Zr2IrPt5 [#55] / DFT (r2SCAN) / ΔEf: -1.06 eV/atom